DFT results

According to PBE, FeSeS (Pmn21, no. 31) has an electron effective mass of 1.46 m_0.
According to GLLB-SC, ordered Hf0.5Ti0.5O2 (I-4m2, no. 119) (remark: doubtful) has an electron effective mass of 1.08 m_0.
At the WC level, In3Al3P2As4 (C222) shows an electron effective mass of 0.06 m_0.
At the PBE+D3(BJ) level, Cs2NaGaCl6 (R-3m, no. 166) shows an electron effective mass of 0.77 m_0.
According to rVV10, MoSeTe (P63mc, no. 186) has an electron effective mass of 0.58 m_0.
According to PBEsol, BaSrHf2O6 (I-42m, no. 121) has an electron effective mass of 0.61 m_0.
According to PBE, ScGaO3 (R32) has an electron effective mass of 0.43 m_0.
At the AM05 level, HfZrGeSiO8 (I-4) shows an electron effective mass of 1.42 m_0.
At the vdW-DF level, CsK3I2Br2 (I4/mmm, no. 139) shows an electron effective mass of 0.37 m_0.
At the r²SCAN+rVV10 level, Ta2Se5 (Pmmn, no. 59) shows an electron effective mass of 0.55 m_0.
At the PBE+U level, TiSiO4 (Cmmm) shows an electron effective mass of 0.90 m_0.
According to PBEsol, MgCd4HgSeS5 (Cm, no. 8) has an electron effective mass of 0.11 m_0.